{"formula": "MnCrNb2", "sg": "Fm-3m, no. 225", "xc": "SCAN+rVV10", "density of electronic states g(E) within roughly 0.2 eV on either side of the Fermi level [states/eV per atom]": 0.818, "average band velocity magnitude at EF [10⁵ m/s]": 4.152}